| Compound | Case | Functional | Remark | Result |
|---|---|---|---|---|
| an O vacancy near the interface of amorphous SiO2 on β-Ga2O3(-201) | 1.0 Å into the β-Ga2O3 from interface 1 | HSE06 | one site in one model; a metastable level; this method missed its lab check | transition level above valence band of β-Ga2O3 (+2/+1) 2.64 eV; transition level above valence band of β-Ga2O3 (+1/0) 2.27 eV |
| V_O–2H complex near the a-Al₂O₃/β-Ga₂O₃(-201) interface | 3.3 Å from interface 1 on the β-Ga₂O₃ side | TASK | one site in one model; one charge is only metastable; the passivant doesn't stay bonded at the defect; includes a wider rearrangement of the stack; its depth differs with its charge; the same calculation in HSE06 missed its lab check | transition level above valence band of β-Ga2O3 (+3/+2) -1.75 eV |